DFT results

reaction Pt(CH3)2(CO)2* → Pt(CH3)(CO)2* + CH3* on Si-terminated PtSi(011) (axes b < a < c) precovered with 17.7 Pt per nm², simulation cell of 1.58 nm² in the surface plane; rev-vdW-DF2; Pt-C distance in the transition state (breaking bond): 2.41 Å; magnitude of the transition state's imaginary frequency (rigid slab): 245 cm-1; net Bader charge on the adsorbate in the transition state: -0.10 e; zero-point correction to the forward barrier: -0.07 eV
reaction Pt(Cp)* → Pt* + (Cp)* on Pt(111); rev-vdW-DF2; Pt-C distance in the transition state (breaking bond): 2.49 Å; magnitude of the transition state's imaginary frequency (rigid slab): 85 cm-1; net Bader charge on the adsorbate in the transition state: 0.06 e; zero-point correction to the forward barrier: -0.07 eV